Computed values

Q: What does DFT-PBEsol give for B3Al5Sb7As (R3m)?
A: The E_f is 0.21 eV atom⁻¹.

Q: What does SevenNet-l3i5 (machine-learned potential) give for PtTe2 (platinum ditelluride) (P6_3mc, hexagonal) (remark: doubtful: it includes the strain energy of another functional's geometry)?
A: The E_f is -0.40 eV atom⁻¹.
Experiment gives PtTe2 (P-3m1) a formation enthalpy of -14 kcal/mol (298 K).